{"formula": "ZrULi4N4", "sg": "P2/m", "xc": "r²SCAN", "density [g/cm³]": 6.30, "energy above competing phases [meV/atom]": 24, "cohesive energy [eV/atom]": 4.86, "states at Fermi level [per eV per atom]": 0.21}
{"formula": "BaBi2F8", "sg": "Imm2", "xc": "PBE", "density [g/cm³]": 7.01, "energy above competing phases [meV/atom]": 71, "cohesive energy [eV/atom]": 4.24}
{"formula": "MnGaN2", "sg": "Pna21", "xc": "r²SCAN", "density [g/cm³]": 5.51, "energy above competing phases [meV/atom]": 198, "cohesive energy [eV/atom]": 4.33}
{"formula": "Sr3Os2Tc2O12", "sg": "Cm", "xc": "r²SCAN", "density [g/cm³]": 7.17, "cohesive energy [eV/atom]": 5.62, "states at Fermi level [per eV per atom]": 0.045}